Compound	Symmetry	Method	Result
bismuth copper titanium oxide (Bi2CuTiO6)	P21/c	r2SCAN+U	minimum Ti–O interatomic distance 1.95 Å; minimum Cu–O interatomic distance 1.98 Å; minimum Bi–O interatomic distance 2.24 Å
thulium scandium indium telluride (TmScIn2Te4)	P2/m	r2SCAN+rVV10	minimum Sc–Te interatomic distance 2.96 Å; minimum Tm–Te interatomic distance 3.03 Å; minimum In–Te interatomic distance 3.32 Å
rubidium lithium copper fluoride (Rb3Li2CuF9)	P-3m1	DFT-r2SCAN	minimum Cu–F interatomic distance 1.85 Å; minimum Li–F interatomic distance 1.85 Å; minimum Rb–F interatomic distance 2.91 Å
As2TeI	R-3m	r2SCAN+rVV10	distance between nearest arsenic atoms 2.60 Å; minimum As–Te interatomic distance 2.77 Å; minimum As–I interatomic distance 3.00 Å
lanthanum zinc silicide (La6ZnSi2)	Immm	DFT-r2SCAN	distance between nearest silicon atoms 2.38 Å; minimum La–Si interatomic distance 3.08 Å; minimum La–Zn interatomic distance 3.18 Å
Hf2ON2	P1	DFT-r2SCAN	minimum Hf–N interatomic distance 2.05 Å; minimum Hf–O interatomic distance 2.10 Å
cesium cadmium zinc sulfide (Cs2CdZn2S4)	C2/m	r2SCAN+rVV10	minimum Zn–S interatomic distance 2.30 Å; minimum Cd–S interatomic distance 2.66 Å; minimum Cs–S interatomic distance 3.51 Å
Cr2FeC	Pnma	DFT-r2SCAN	minimum Fe–C interatomic distance 1.91 Å; minimum Cr–C interatomic distance 2.08 Å
Y2ScSbO7	Imma	DFT-r2SCAN	minimum Sb–O interatomic distance 1.96 Å; minimum Sc–O interatomic distance 2.09 Å; minimum Y–O interatomic distance 2.20 Å
K2AgAsBr6	R-3	r2SCAN+rVV10	minimum As–Br interatomic distance 2.65 Å; minimum Ag–Br interatomic distance 2.78 Å; minimum K–Br interatomic distance 3.28 Å
Pt5Be4Zn	P4/mmm	DFT-r2SCAN	minimum Pt–Be interatomic distance 2.40 Å; minimum Pt–Zn interatomic distance 2.72 Å
rubidium uranium neptunium sulfide (Rb2U2NpS6)	C2/m	r2SCAN+rVV10	minimum U–S interatomic distance 2.76 Å; minimum Np–S interatomic distance 2.81 Å; minimum Rb–S interatomic distance 3.34 Å